DFT results

We ran r2SCAN on Co<sub>3</sub>Al<sub>2</sub>Si<sub>2</sub> [Cmmm] and found that its shear modulus is 108 GPa and its Young's modulus is 274 GPa.
When VFeB [P-62m] is calculated with PBE, the shear modulus is 180.9 GPa and the Young's modulus is 444 GPa.
In experiments on VN (NaCl type, Fm-3m), the shear modulus is 142 GPa. In experiments on VN (cubic, Fm-3m), the Young's modulus is 380 GPa (298 K). When WC-type VN [P-6m2] is calculated with r2SCAN, the shear modulus is 279 GPa and the Young's modulus is 664 GPa.
We ran r2SCAN on CaAl<sub>2</sub>O<sub>4</sub> [Fd-3m] and found that its shear modulus is 51 GPa and its Young's modulus is 140 GPa.
When L21 ScPd<sub>2</sub>In is calculated with PBE, the shear modulus is 40 GPa and the Young's modulus is 107 GPa.
When LiO<sub>2</sub> [R-3m] is calculated with r2SCAN+rVV10, the shear modulus is 40 GPa and the Young's modulus is 100 GPa.
We ran r2SCAN+rVV10 on Mg<sub>2</sub>CdAs<sub>2</sub> [Pm] and found that its shear modulus is 18 GPa and its Young's modulus is 49 GPa.
When CeB<sub>2</sub>C [Pmma] is calculated with r2SCAN, the shear modulus is 133.5 GPa and the Young's modulus is 316 GPa.
We ran r2SCAN on CrNiB [Cmcm] and found that its shear modulus is 141 GPa and its Young's modulus is 345 GPa.
We ran r2SCAN on ScOs<sub>2</sub>C<sub>2</sub> [P-3m1] (spin polarization neglected) and found that its shear modulus is 73 GPa and its Young's modulus is 198 GPa.
We ran r2SCAN on La<sub>3</sub>RhAu<sub>4</sub>Zn [Amm2] and found that its shear modulus is 17 GPa and its Young's modulus is 47 GPa.
When LaOs<sub>3</sub>BeB [P6<sub>3</sub>/mmc] is calculated with r2SCAN, the shear modulus is 71 GPa and the Young's modulus is 192 GPa.
When Li<sub>2</sub>C<sub>2</sub>O<sub>4</sub> [P2<sub>1</sub>/c] is calculated with r2SCAN+rVV10, the shear modulus is 33.6 GPa and the Young's modulus is 84.1 GPa.
When ZrPdCuIn [F-43m] is calculated with r2SCAN, the shear modulus is 44 GPa and the Young's modulus is 119 GPa.
When TiV2Si6 [C222] is calculated with r2SCAN, the shear modulus is 151.2 GPa and the Young's modulus is 352 GPa.
We ran r2SCAN on CePtP [P63/mmc] and found that its shear modulus is 52 GPa and its Young's modulus is 136 GPa.